thermal ALD of Ru on Ru(0001) from Ru(EtCp)(dmpd), then O2, then CH3OH, doses: 10 Pa for 2 s then 100 Pa for 10 s then 100 Pa for 10 s, with 5 s purges, dmpd: 2,4-dimethylpentadienyl / a mean-field microkinetic model on optB88-vdW//rev-vdW-DF2 (worse than guessing on published processes) (remark: this model missed its lab check; the model has no sink for the precursor's carbon, so any that stays limits growth; no growth of Ru; that may be false, as this functional puts deposition too far uphill) / net Ru atom uptake per ALD cycle at 200 °C 0.040 atoms/nm²
otherwise H-covered Si(110), band of the scissor of SiH2 bonded to Cl and Ge (one mode per cell) at the reacting site after the step SiH2Cl2(g) → SiH2Cl* + Cl* (at two bonded surface atoms (bare Ge and bare Ge)), 1.3 nm² cell / DFT (PBEsol) (remark: not checked against measurements; the product may have lower forms) / IR band intensity per simulation cell (electric field along the surface normal) 2.6 km/mol
clean cubic TaN(100) in a distorted geometry, F atom (in CF2; bonded to C; one of 2 alike) of reacted CF4 (split into CF2 (on Ta) and 2 × F (on Ta)), at a coverage of 0.65/nm² / r2SCAN ΔSCF on r2SCAN+rVV10 geometries (remark: its lab check passed, but had no case like this; the thin slab distorts; the surface is metastable, as it has a lower form; the slab is probably too thin, so it may be 0.4 eV off; other products may be lower) / F 1s core-level binding energy relative to E_F (calibrated against one experimental peak) 686.73 eV
amorphous AlF3 (a-AlF3), reaction Al(CH3)* + F* + Al(CH3)3(g) → Al(CH3)2* + AlF(CH3)2(g) at a top Al atom (originally bonded to 5 F), periodic surface cell, 1.39 nm² in area / ωB97M-V//r2SCAN+rVV10 (remark: not checked against measurements; a state may be metastable; one site of one small amorphous model) / ligand-uptake reaction energy 0.86 eV
gaseous PH2(CF3), name: (trifluoromethyl)phosphine / ωB97M-V//ωB97X-D3(BJ) (remark: not checked against measurements) / adiabatic IP 10.27 eV
3C-CSi, Zn-on-Si substitution, charge state -2, free-carrier scattering neglected / HSE06 (partly with r2SCAN force constants) + T-matrix and Boltzmann transport (remark: the same calculation in r2SCAN missed its lab check on dopants that give free carriers; the defect's scattering is probably a little low; may not be converged in the phonon mesh) / critical defect density n_c for a 10% loss of lattice thermal conductivity (LTC) at 300 K 2.9e+18 cm^-3 / critical defect density n_c for a 50% loss of lattice thermal conductivity (LTC) at 300 K 7.7e+19 cm^-3
the gas-phase reaction Ta(iPr)Cl4 → TaHCl4 + propene / transition-state theory on ωB97M(2)//PBE0-D3(BJ) (remark: not checked against measurements; the saddle lies below the separated products) / log10(k∞/s⁻¹) at 200 °C 1.6 / log10(k∞/s⁻¹) at 300 °C 3.6 / log10(k∞/s⁻¹) at 400 °C 4.9
a-HfO2 (6.7 F/nm²), surface Hf atom (bonded to 6 O and F; 3.5 Å below the surface's top heavy atom; one of 2 alike) / PBEsol ΔSCF on r2SCAN+rVV10 geometries (remark: its lab check passed, but had no case like this; one small patch, and a learned potential made the glass; the surface is metastable, as it has a lower form; less sure for a transition metal in a compound) / Hf 4f7/2 CLS relative to the substrate component 0.43 eV
clean tungsten (110) surface, bis(cyclopentadienyl)dihydridomolybdenum adsorbed on a full inhibitor layer of bis(dimethylamino)dimethylsilane (bound by SiMe2(NMe2)2 → SiC4H12N* + C2H6N*; 1.3 per nm²), less one molecule per cell,, 1.48 nm² of surface per supercell / r2SCAN+rVV10 / nearest-neighbour distance from the molecule's C to surface W 2.11 angstrom / nearest-neighbour distance from the molecule's Mo to surface W 2.58 angstrom / Mo height of the precursor above the pristine layer's top heavy atom -1.4 angstrom / Q_Bader(adsorbate) -1.95 e
cadmium–lanthanum neutral-atom pair in isolation, lowest state found, referenced to the free atoms / scalar-relativistic MP2 (remark: not checked against measurements) / energy relative to the separated atoms at R = 0.45 Å 4892.5 eV / energy relative to the separated atoms at R = 0.5 Å 3599.5 eV / energy relative to the separated atoms at R = 0.6 Å 1996.0 eV / energy relative to the separated atoms at R = 0.7 Å 1170.4 eV / energy relative to the separated atoms at R = 0.8 Å 734.1 eV / energy relative to the separated atoms at R = 0.9 Å 460.4 eV
InGaZnO4 (space group P2/m), vacancy of Ga next to a vacancy of O, Ga and Zn ordered in rows, charge -1, on the O site with 2 Ga at 1.88 to 2.15 Å and 2 Zn at 1.97 Å, atom: O with 1 Ga at 1.79 Å and 2 Zn at 1.88 to 2.02 Å, 2.2 Å from the defect / r2SCAN ΔSCF (remark: such values missed their lab check) / O 1s binding energy shift with respect to the corresponding site in the pristine bulk -1.64 eV / O 1s core-level binding energy shift relative to the average over O sites in the perfect crystal -1.37 eV / O 1s initial-state CLS vs. the equivalent site in defect-free bulk -1.66 eV / final-state contribution to the O 1s core-level shift relative to the same site in the perfect crystal 0.02 eV
amorphous TiO2 surface bearing 4.1 OH groups per nm², tricarbonyl(trimethylenemethane)ruthenium adsorbed on a full inhibitor layer of trimethoxy(propyl)silane (bound by Si(nPr)(OMe)3 + H* → SiC5H13O2* + CH4O; 2.0 per nm²), less one molecule per cell,, 1.46 nm² periodic slab, gas held at 10 Pa / transition-state theory on HSE06-D3(BJ)//r2SCAN+rVV10 (remark: not checked against measurements; one patch of a glass that a learned potential made; with estimated vibrations) / lg θ_eq for molecular adsorption at 250 °C, with no reactions considered -5.6